Calculated properties

silver copper indium sulfide AgCuIn2S4 (I-42m), In vacancy / r²SCAN with HSE06 band edges / (+2/+1) double donor level above the valence band 0.10 eV / (+2/+1) double donor level below the conduction band 0.98 eV
ethylene glycol (C2H6O2), substitutional F impurity at the O site, site 4a at 0.23 0.51 0.65 / r²SCAN+rVV10 with HSE06 band edges / (+1/-1) transition level above the valence band 3.14 eV / (+1/-1) transition level below the conduction band 4.30 eV
mercury cadmium selenide HgCd3Se4 (P-43m), Cd interstitial / r²SCAN+rVV10 with HSE06 band edges (remark: further charges may be stable) / (+2/+1) double donor level above the valence band 1.04 eV / (+2/+1) double donor level below the conduction band 0.03 eV / (+1/0) donor level above the valence band 1.06 eV / (+1/0) donor level below the conduction band 0.01 eV
Ba4Ga2O7 (P21/c), Ga vacancy, site 4e at 0.07 0.07 0.2 / r²SCAN with HSE06 band edges / (+3/+2) triple donor level above the valence band 0.41 eV / (+3/+2) triple donor level below the conduction band 4.64 eV / (+2/+1) double donor level above the valence band 0.96 eV / (+2/+1) double donor level below the conduction band 4.08 eV / (+1/0) donor level above the valence band 1.51 eV / (+1/0) donor level below the conduction band 3.53 eV
palmierite-type Ba3(PO4)2, substitutional Cl impurity at the O site, site 6c at 0 0 0.33 / r²SCAN with HSE06 band edges (remark: further charges may be stable) / (+1/-1) transition level above the valence band 4.58 eV / (+1/-1) transition level below the conduction band 2.42 eV
Zr3O3N2 (Cm), Zr vacancy, site 2a at 0 0 0 / r²SCAN with HSE06 band edges / (+2/+1) double donor level above the valence band 0.86 eV / (+2/+1) double donor level below the conduction band 3.02 eV
wolframite-type MgWO4 (P2/c), C on O's site, site 4g at 0.28 0.39 0.06 / HSE06 (remark: further charges may be stable) / (+4/+2) transition level above the valence band 2.27 eV / (+4/+2) transition level below the conduction band 2.57 eV / (+2/0) transition level above the valence band 3.14 eV / (+2/0) transition level below the conduction band 1.71 eV / (0/-1) acceptor level above the valence band 3.30 eV / (0/-1) acceptor level below the conduction band 1.55 eV
Sr3P6O6N8 (P-3), N vacancy, site 6g at 0.03 0.33 0.39 / HSE06 (remark: further charges may be stable) / (+1/-1) transition level above the valence band 3.14 eV / (+1/-1) transition level below the conduction band 2.87 eV / (-1/-2) double acceptor level above the valence band 4.53 eV / (-1/-2) double acceptor level below the conduction band 1.48 eV / (-2/-3) triple acceptor level above the valence band 4.96 eV / (-2/-3) triple acceptor level below the conduction band 1.05 eV